Simulation summary

r²SCAN run on CdMg₅SeTe₅ in Cm (remark: doubtful: it includes the strain energy of another functional's geometry) finished: ΔE_mix vs. Cm Cd₆SeTe₅ and Cm Mg₆SeTe₅ = 3.607 meV atom⁻¹